{"formula": "chromium (110) on top of lanthanum oxybromide (001)", "xc": "r2SCAN+rVV10 with HSE06 band edges", "n-type SBH [eV]": 1.26}
{"formula": "3C-Ag (100)/cubic ruthenium ditelluride (100)", "xc": "r2SCAN+rVV10 with HSE06 band edges", "remark": "this method failed a lab check: a barrier's change between two metals on one substrate", "n-type SBH [eV]": -0.336, "p-type SBH [eV]": 1.04}
{"formula": "cubic SrTl (111)/palmierite-type Ba3P2O8 (0001)", "xc": "r2SCAN+rVV10 with HSE06 band edges", "remark": "this method failed a lab check: a barrier's change between two metals on one substrate", "n-type SBH [eV]": 1.65, "p-type SBH [eV]": 5.41}
{"formula": "platinum/InGaAs2 (001) interface", "xc": "r2SCAN with HSE06 band edges", "remark": "this method failed a lab check: a barrier's change between two contacts on one III–V crystal; this method failed a lab check: a barrier's change between two nitrides or other such compounds on Si or Ge", "n-type SBH [eV]": -0.0406, "p-type SBH [eV]": 0.559}